Computed values

## Cr3Pd2 (space group I4/mmm)
MACE-MPA-0 (machine-learned potential) results
remark: doubtful: it relaxed to a cell whose proportions differ from the given one's by over 8%
arithmetic mean of the Voigt and Reuss shear moduli: 47.39 GPa
VRH-averaged elastic modulus E: 127.5 GPa
elastic stiffness constant C11: 191.2 GPa
elastic stiffness constant C12: 91.33 GPa
elastic stiffness constant C13: 127.2 GPa
elastic stiffness constant C33: 165.2 GPa

## MgAl2O4 (space group Cmcm), Au substituting for Mg, 1 in 10
LDA results
total spin moment per cell: 1 μ_B
highest spin moment of any atom: 0.483 μ_B

## Mg2Zn2S3Te (space group Cm), (010) surface plane, 4.0-Å-thick slab
PET-MAD-S 1.6 (machine-learned potential) results
E_surf: 0.36 J m⁻²

## TaPtSe2Te2 (space group P-3m1), phosphorus incorporated on the selenium sublattice, 1-in-8 replacement
r²SCAN results
density of states N(E) averaged over approximately EF ± 0.4 eV: 0.362 states/eV per atom

## NbAu2Ag, (110) film, about 8 Å thick, with Cu for the outermost Ag
PBEsol results
average nearest-neighbour interatomic distance: 2.746 Å
vertical distance between the top and bottom atoms: 6.018 Å
dNN between a substituted site and the rest of the film: 2.683 Å

## ZrSi3O8 (space group Cmmm)
GW (G0W0 from HSE06) results
calculated largest gap near EF: 5.631 eV
calculated E_LUMO − E_HOMO: 5.631 eV

## PdPt2Al (space group P4/mmm)
r²SCAN results
theoretical density: 14.83 g/cc
average nearest-neighbour interatomic distance: 2.739 Å
average distance d_avg from Pt to the 12 nearest atoms: 2.747 Å
average distance d_avg from Pd to the 12 nearest atoms: 2.747 Å

## LiPrO2 (space group P2_1/c)
PBEsol results
length of lattice vector a: 5.741 Å
unit-cell parameter b: 6.002 Å
c lattice constant: 5.671 Å
theoretical density: 6.282 g/cc
average nearest-neighbour interatomic distance: 2.055 Å
angle β between the conventional lattice vectors a and c: 103.3 degrees